Simulation summary

* periodic anatase TiO₂/GeO₂ (100) heterostructure, 3 and 1 cation planes in turn, stress-free, space group Pmma, the ideal anatase cell's axes: DFT-LDA (remark: the same calculation in r2SCAN+rVV10 missed its lab check) soft-mode frequency along a 264 cm-1, soft-mode frequency along b 262 cm-1, soft-mode frequency along c 365 cm-1, soft-mode share of the ionic permittivity along a 0.53, soft-mode share of the ionic permittivity along b 0.31, soft-mode share of the ionic permittivity along c 0.56
* H interstitial in amorphous In-Sn-Zn-O (In:Sn:Zn = 4:1:1), 150-atom sample no. 5, Fermi level at the conduction band minimum, against ½H2: DD-PBE0 (remark: a learned potential made the glass; the activation energy is too high, to judge by measurements on In-Ga-Zn oxides) lowest formation energy plus long-range migration barrier (charge +1) 0.02 eV
* amorphous In-Zn oxide (In:Zn = 1:2), 84 O atoms, defect-free, quenched sample 4: r²SCAN (remark: not checked against measurements; a learned potential made the glass) standard deviation over atoms of the initial-state O 1s shift 0.29 eV, lowest initial-state O 1s binding-energy shift (relative to their mean) -0.64 eV, highest initial-state O 1s binding-energy shift (relative to their mean) 0.56 eV
* Ba₃Zr₂O₇ in the Ruddlesden-Popper structure, (001) film at 0% biaxial strain, space group Cmcm, the ideal Ruddlesden-Popper cell's axes a ≤ b: GGA-PBEsol (remark: the same calculation in r2SCAN+rVV10 missed its lab check; functionals give different space groups; r2SCAN+rVV10 missed a lab check of how strain shifts anatase's soft mode) soft-mode share of the ionic permittivity along a 0.39, soft-mode share of the ionic permittivity along b 0.39
* bare tetragonal SrTiO3(001), TiO2-ended, ordered monolayer of the carboxylic acid C19H38O2 (R-COOH → RCOO* + H*, R = octadecyl, H* on a surface anion): r2SCAN+rVV10 on rev-vdW-DF2 geometries (remark: not checked against measurements; a small difference, which magnifies errors) reaction energy per added molecule (on going from 3.30 to 4.95 per nm², negative if favourable) -2.6 eV
* m-ZrO₂, substitutional Pt on the Zr site, net spin 2 μB at charge +2 and 1 μB at charge +1: r2SCAN + one-dimensional multiphonon theory with HSE06 coupling (remark: the same atoms are lower as another defect; one charge would lose its carrier to a band; the host also self-traps holes; from an extrapolated curve; other routes probably dominate; such values missed their lab check badly, and real capture can be far faster) direct multiphonon capture cross-section at 300 K (hole capture at charge +1) 1.1e-22 cm²
* hexagonal GaN, substitutional B on the Ga site complexed with substitutional Mn on the Ga site, charge -1, C1 symmetry, local vibrational mode: the 5th highest of 7, in a phonon gap: r²SCAN (remark: its lab check passed, but had no case like this) isotope shift of the harmonic wavenumber (¹⁰B in place of ¹¹B at the defect's B) 4.3 cm-1
* amorphous In-Zn-O with In:Zn = 5:1, O atom (neighbours In at 2.14 Å (which has 6 O), In at 2.15 Å (5 O), In at 2.15 Å (6 O), In at 2.17 Å (6 O)), defect-free, quenched sample 7, rearranged to a lower form, 1 eV broadening, energy scale calibrated to ZnO's measured peak: r2SCAN with a full core hole (remark: not checked against measurements; a learned potential made the glass) peak cross-section of the O K-edge absorption (1st of 4 peaks) 1.10 Mb, peak cross-section of the O K-edge absorption (2nd of 4 peaks) 0.66 Mb, peak cross-section of the O K-edge absorption (3rd of 4 peaks) 0.78 Mb, peak cross-section of the O K-edge absorption (4th of 4 peaks) 0.45 Mb